* cubic cadmium telluride (CdTe) (F-43m), under [111] uniaxial compressive stress: r²SCAN strain energy (at 12% compressive strain) 78.3 meV/atom, strain energy (at 14% compressive strain) 105.4 meV/atom, strain energy (at 16% compressive strain) 136.3 meV/atom, strain energy (at 18% compressive strain) 170.8 meV/atom, strain energy (at 20% compressive strain) 208.8 meV/atom, strain energy (at 22% compressive strain) 250.4 meV/atom
* 2H-AlN, Hg_Al defect, charge 0, spin 1/2, about C3v symmetry, nucleus: Al with 4 N at 1.89 to 1.90 Å, 2.78 Å from the atom with the most spin: DD-PBE0 on HSE06 geometries (remark: the isotropic part lacks core polarization) isotropic ²⁷Al hyperfine coupling a 3.66 MHz, axial ²⁷Al hyperfine coupling b (A∥ = a + 2b) 0.33 MHz
* originally bare monoclinic ZrO2(-111) on which O has been replaced by 2 F at 3.0 per nm², recoil ejection of Zr from the surface, Zr given 20.15 eV along the outward surface normal, 4 Zr-O and 3 Zr-F bonds to the rest of the surface, Δz = 1.76 Å below the highest atom, 1.33 nm² cell, 0 K, single run: r2SCAN molecular dynamics gain in potential energy (at 8.31 fs) 1.89 eV, gain in potential energy (at 17.41 fs) 4.82 eV, gain in potential energy (at 25.9 fs) 6.63 eV, gain in potential energy (at 37.77 fs) 8.77 eV, gain in potential energy (at 54.16 fs) 11.43 eV, gain in potential energy (at 77.91 fs) 12.03 eV
* dissociation of adsorbed NH3 into adsorbed NH2 and H on Br-precovered Mo(321) (7.2 Br atoms per nm²), periodic surface cell of 1.11 square nanometres: harmonic transition-state theory on rev-vdW-DF2 (remark: this method missed its lab check on clean surfaces' barriers; any barrier to entering the layer is left out) log10 of the reaction probability per collision from the gas (300 °C, if the layer doesn't block it) -1.1
* rutile TiO2, Mg_Ti–F_O, charge 0, spin 1/2, about C1 symmetry, nucleus: Ti with 5 O at 1.81 to 2.06 Å and 1 F at 2.09 Å, 2.06 Å from the atom with the most spin: HSE06 (remark: this charge is never the stable one) isotropic ⁴⁷Ti hyperfine coupling a 3.80 MHz, axial ⁴⁷Ti hyperfine coupling b (A∥ = a + 2b) -0.23 MHz, quadrupole coupling eQVzz/h of ⁴⁷Ti 19.5 MHz, field-gradient asymmetry η 0.32, net spin on the atom (in its Voronoi cell) -0.022 electrons, net s spin on the atom (in its PAW sphere) -0.001 electrons
* CH3CHI(ads) on Ru(0001) (1.9 CH3C5H4/nm² preadsorbed), periodic surface cell of 1.59 square nanometres: rev-vdW-DF2 (remark: this method missed its lab check on clean surfaces; an adsorbed state may be short-lived; the clean surface's cell may differ in width) change in adsorption energy from the clean surface (positive if weaker) 0.15 eV
* 4H-SiC, complex formed by substitutional vanadium on the silicon site and substitutional chlorine on the carbon site, 4H structure, defect charge +3, electron spin 1/2, C and Si lattice sites both quasicubic, nearly Cs-symmetric: DD-PBE0 on HSE06 geometries net spin on all the C atoms 0.03 electrons, net spin on all the Cl atoms 0.01 electrons, net spin on all the Si atoms 0.04 electrons, net spin on all the V atoms 0.92 electrons
* hexagonal La2O3 (P-3m1), Vac_La–N_O, charge -3, spin 1/2, on the O site with 6 La at a mean 2.73 Å, about C1 symmetry, nucleus: La with 6 O at 2.28 to 2.84 Å and 1 N at 2.73 Å, 2.73 Å from the atom with the most spin, mean of 2 alike: PBEsol on HSE06 geometries (remark: the isotropic part lacks core polarization) isotropic ¹³⁹La hyperfine coupling a -16.7 MHz, axial ¹³⁹La hyperfine coupling b (A∥ = a + 2b) 3.11 MHz
* first intermediate in the aqueous cleavage of the Si-Si bond of SiH2-Si on an edge of a ten-atom cage cut from silicon and capped with H, as on a (100) face (a cluster model of silicon) by OH⁻ with N(CH3)4⁺, 3 further explicit waters, etchant at 1 mol/L, its parts already together, associative path; at this point: adduct: B3LYP-D4/C-PCM Si-Si distance (bond to the leaving group) 2.883 Å, Si-O distance (new bond) 1.768 Å, angle between the new bond and the bond to the leaving group 171 degrees
* RuAl (Pm-3m), Hf on Al's site: r²SCAN Bader charge of Hf 1.61 e, magnetic moment of Hf 0 μB, relaxation volume 7.8 Å³, shortest Hf-Ru distance 2.66 Å, shortest Hf-Al distance 2.99 Å
* hydroxylated monoclinic HfO2(-111), with 2.3 terminal OH and 2.3 bridging OH per nm², surface Hf atom (bonded to 6 O, and to N of the adsorbate; 1.8 Å below the adsorbate-free surface's top heavy atom) beside the adsorbed product of the step O-Sn(NMe2)3* + H2O → O-Sn(NMe2)2(OH)* + HNMe2 (earlier: Sn(NMe2)4 binds at O-H and loses NMe2 as HNMe2), coverage 0.76 per nm²: HSE06 ΔSCF on r2SCAN+rVV10 geometries (remark: its lab check passed, but had no case like this; the product may have lower forms; less sure for a transition metal in a compound) core-level Hf 4f7/2 binding-energy shift (relative to the substrate's own line) 0.13 eV
* hexagonal GaN, Nb_Ga defect, q = +1, S = 1/2, no electron-phonon scattering, orientational average: HSE06 (partly with r2SCAN force constants) + T-matrix and Boltzmann transport (remark: the same calculation in r2SCAN missed its lab check on dopants that give free carriers; the defect's scattering is probably a little low; leaves out scattering by the defect's spin or reorientation; from a small supercell, whose images affect the defect strongly) threshold defect concentration (lowering the lattice thermal conductivity at 300 K by 10%) 3.9e+18 cm⁻³, threshold defect concentration (lowering the lattice thermal conductivity at 300 K by 50%) 7.3e+19 cm⁻³
* orthorhombic Si2N2O (Cmc21), B_Si–Al_Si, charge 0, spin 1, about C1 symmetry, nucleus: B with 1 O at 1.44 Å and 3 N at 1.54 to 1.66 Å, part of the defect, 1.58 Å from the atom with the most spin: DD-PBE0 on HSE06 geometries isotropic ¹¹B hyperfine coupling a -17.6 MHz, axial ¹¹B hyperfine coupling b (A∥ = a + 2b) 1.08 MHz, quadrupole coupling eQVzz/h of ¹¹B 0.94 MHz, net spin on the atom (in its Voronoi cell) -0.021 electrons
* O vacancy with added F near the interface of amorphous Al2O3 on SnO(001), 2.7 angstroms inside the SnO from interface 1: HSE06+D3(BJ) (remark: one site in one model; its depth differs with its charge; not checked against measurements) binding energy (positive if bound) relative to a free F atom (charge 0 before and after) 4.61 eV
* cubic Y2O3, Hf_Y–Al_Y, charge -1, C1 symmetry, local vibrational mode: the highest of 2 found about its light atoms, mainly a stretch of O-Al: RPBE at r2SCAN's lattice (remark: its lab check passed, but had no case like this) harmonic wavenumber 703 cm-1
* non-crystalline In–Ga–Zn oxide with [In]:[Ga]:[Zn] = 1:1:4, O atom (bonded to 4 Zn; 2.58 Å from the defect) at an O vacancy (charge 0; the missing O was bonded to 4 Zn; nearest metals Zn at 1.6 Å, Zn at 1.9 Å, Zn at 1.9 Å, Zn at 3.0 Å and In at 3.6 Å): LAK on r2SCAN geometries (remark: such values missed their lab check; a learned potential made the glass) quadrupole coupling C_Q of ¹⁷O 1.41 MHz
* orthorhombic molybdenum carbide (Mo2C) (Pbcn), vacancy-mediated zirconium diffusion, replacing molybdenum, paired with a molybdenum vacancy, with a < c < b: optB86b-vdW on r2SCAN geometries (remark: not checked against measurements) solute-vacancy binding energy (positive if they attract) 0.05 eV
* Sc2O3 in non-crystalline form, one H2 molecule, at one cell's bottleneck, in a ring of 4 Sc and 4 O atoms, centred 1.71 Å from the nearest atom of the undisturbed glass, closest contact H to O 1.76 Å, at the transition state: r2SCAN+rVV10 (remark: a learned potential made the glass; for the intact gas, which may also react with the glass) harmonic wavenumber of the guest with the glass held still (highest mode) 4010 cm-1, harmonic wavenumber of the guest with the glass held still (2nd highest mode) 1190 cm-1, harmonic wavenumber of the guest with the glass held still (3rd highest mode) 1120 cm-1, harmonic wavenumber of the guest with the glass held still (4th highest mode) 890 cm-1, harmonic wavenumber of the guest with the glass held still (5th highest mode) 700 cm-1
* InGaZnO4 (P2/m), W on Ga's site, Ga and Zn ordered in rows, charge +2, spin 1/2, about Cs symmetry, nucleus: In with 6 O at 2.12 to 2.29 Å, 3.69 Å from the atom with the most spin, mean of 2 alike: PBEsol on HSE06 geometries (remark: sensitive to the k-mesh) net spin on the atom (in its Voronoi cell) 0.006 electrons
* PtAl2 (Fm-3m), fluorite-type structure, in tension along [211], other stresses relaxed: r²SCAN (remark: this method missed its lab check; in r2SCAN an instability sets in before the peak) ideal tensile strength (first peak of the true stress) 7.94 GPa, ratio of the ideal strength to the Young's modulus 0.064
* yttrium-doped Hf0.5Zr0.5O2 in the polar Pca2_1 phase, Y on 12.5% of cation sites with compensating V_O on 3.12% of O sites, coherent with the (001) plane of the polar phase at 0% biaxial strain, in its own most stable orientation, one SQS supercell (Hf14Zr14Y4O62): LDA (remark: not checked against measurements) energy relative to the polar Pca21 film 0.0 meV per formula unit
* 2H-MoSe2 (P63/mmc), Ni on Mo's site: r2SCAN+rVV10 with HSE06 band edges (remark: less sure for a partly filled d or f shell; a charge may not be stable; this method missed its lab check) transition level above valence band (-1/-2) 1.16 eV, transition level below conduction band (-1/-2) 0.23 eV
* cubic GaP, interstitial tin diffusion, path: the lowest for long-range travel, charge +2: r²SCAN (remark: a rival form or path lies close; not checked against measurements) migration barrier at a hydrostatic volume change of -1.5% 1.285 eV, migration barrier at a hydrostatic volume change of +1.5% 1.295 eV, migration barrier at -2% biaxial strain in the (001) plane in the most favourable orientation 1.183 eV, migration barrier at +2% biaxial strain in the (001) plane in the most favourable orientation 1.236 eV, migration barrier at -1% strain under uniaxial stress along [110] in the most favourable orientation 1.250 eV, migration barrier at +1% strain under uniaxial stress along [110] in the most favourable orientation 1.269 eV
* vacant O site near the junction of SiO2 with the (110) surface of Si, a-SiO2 side, 3.4 Å from interface 2, site with 2 Si nearest neighbors: TASK (remark: one site in one model; shallow levels aren't counted) stable charge across the gap of Si 0.00 e
* freestanding (0001)-oriented film of wurtzite ZnO (P63mc, 7 cation layers thick), 2×2 in-plane supercell, A = 36 Å², 2 OH⁻ added to the positive termination and an equal number of H⁺ to the negative one: one-shot HSE06 on r2SCAN+rVV10 orbitals and geometries (remark: this method missed its lab check; sensitive to the arrangement of H; the k-mesh can miss a band edge) ionisation energy (from the bulk band edge, polarization's positive face) 5.44 eV, ionisation energy (from the bulk band edge, polarization's negative face) 5.85 eV
* interstitial Pt atom in amorphous hydrogenated silicon carbonitride, a-SiCN:H, containing 39 at.% H, charge q = +3, EF − E_VBM = Eg/2, mean of the per-cell minimum-energy sites: r²SCAN (remark: not checked against measurements; the glass is a bond-switching model; charge or spin leaves the guest in some cells; the glass settled further in some cells) solution energy (against bulk Pt) 7.01 eV, solution energy (against a free Pt atom) 1.34 eV
* polar orthorhombic (Pca21) HfO2 with Al on 3.12% of the cation sites and P on 3.12% of the cation sites, zero stress, single Hf30AlPO64 SQS, homogeneous polarization switching via Pbcm, O ions crossing the cation planes: r2SCAN+rVV10 (remark: not checked against measurements; a more distorted form of the stress-free polar phase is lower) switching barrier 163.4 meV per formula unit, energy of the reversed state relative to the start, with the dopants left in place -2.7 meV per formula unit, spontaneous polarization (half the charge switched along c) 77.3 μC/cm²
* hafnon (HfSiO4), Fe_Si defect, chemical potentials referenced to the elemental phases: HSE06 (remark: a hybrid suits this metal reservoir poorly; not checked against measurements) formation energy with Fermi level at valence band top (charge -2) 13.43 eV
* the gas-phase ligand exchange SiH2(CH3)2 + SiH4 → SiH3CH3 + SiH3CH3: ωB97M-V//ωB97X-D3(BJ) (remark: not checked against measurements) activation enthalpy at 298 K (from separated reactants, singlet path) 288.3 kJ/mol
* aqueous cleavage of the Si-Si bond of SiH2(NH2)-SiH3 (a cluster model of silicon-rich nitride) by water, associative pathway in pure water, 3 extra explicit H2O: PBE0-D3(BJ)/SMD//B3LYP-D4 (remark: this method missed its lab check; in ωB97M-V/SMD it lies below a neighboring minimum, so is no barrier from that side) Gibbs energy of the third transition state relative to the separated reactants (H transfer, 25 °C) 45.6 kJ/mol
* HfO2/SiO2 gate stack on Si0.75Ge0.25(001) biaxially strained to Si, O atom (bonded to 2 Si at 1.65 to 1.66 Å with an angle of 142°; 2.1 Å from the defect's centre; 0.1 Å into the Si0.75Ge0.25 from the Si0.75Ge0.25/SiO2 interface at the channel's upper face) at a Si dangling bond (backed by one Ge, one O and one Si) with added F (charge 0; 0.2 Å into the Si0.75Ge0.25 from the Si0.75Ge0.25/SiO2 interface at the channel's upper face) in a stack: r2SCAN ΔSCF on HSE06 geometries (remark: atoms' shifts narrowly missed their lab check; one small model of the interface; the alloy is an ordered stand-in; includes this model's interface dipole) core-level O 1s binding-energy shift (relative to the mean line inside the amorphous SiO2 on the channel's upper face without the defect) -0.82 eV
* yttrium-doped HfO2 in the polar Pca2_1 phase, Y on 6.25% of cation sites with compensating V_O on 1.56% of O sites, coherent with the (111) plane of the polar phase at +1% biaxial strain, in its own most stable orientation, one SQS supercell (Hf30Y2O63): LDA (remark: not checked against measurements) energy relative to the polar Pca21 film 0.0 meV per formula unit